First-principles data

When CsTl2TaO4 in Imm2 is calculated with r²SCAN, the electron DOS mass m_de is 0.71 m₀, the N_C (300 K) is 1.5e+19 cm^-3, the E_CB2 − E_CB1 is 1.06 eV, the effective hole mass is 1.9 m₀, the m_h* (DOS) is 2.7 m₀ and the valence band effective density of states N_v at 300 K is 1.1e+20 cm^-3. We ran r²SCAN+U on LuVF6 in C2/m and found that its closest V–F contact distance is 1.94 Å and its closest Lu–F contact distance is 2.13 Å.